DFT results

With PET-MAD-S 1.6 (machine-learned potential), we obtain for tetragonal TiTaRu2 (space group P4/mmm) (remark: without LO-TO splitting) a highest-frequency Γ mode without LO–TO splitting of 238 cm^-1.

Calculations on cubic diruthenium phosphide (Ru2P) (space group Fm-3m) with DFT-PBE yield a N(E) within ~0.2 eV of E_F of 1.288 states/eV per atom and a mean carrier speed at the Fermi energy of 4.762 10⁵ m/s.

Calculations on rhombohedral sodium bismuth sulfide (NaBiS2) (space group R-3m) with DFT-PBEsol (remark: without LO-TO splitting) yield a highest-frequency Γ mode without LO–TO splitting of 253 cm^-1.

With GFN1-xTB (tight binding), we obtain for rock-salt vanadium monocarbide (remark: without LO-TO splitting) a highest-frequency Γ mode without LO–TO splitting of 434 cm^-1.